Simulation summary

Within transition-state theory on rev-vdW-DF2//r2SCAN+rVV10, the reaction Mo(NtBu)2(NMe2)* + H2 → MoH(NtBu)(NHtBu)(NMe2)* on methylated amorphous SiO2 (a model of SiOCH), with 2.8 Si-CH3 and 1.4 OH per nm², carrying the product of O-H* + Mo(NtBu)2(NMe2)2 → O-Mo(NtBu)2(NMe2)* + HNMe2 (1.45 nm² periodic slab, gas held at 10 Pa) (remark: not checked against measurements; one patch of a glass that a learned potential made; the reference surface relaxed to a lower form; the slab may have a lower form; with estimated vibrations) is found to have a common logarithm of the forward reaction rate coefficient (per second, from the adsorbed state) at 250 °C of -3.8.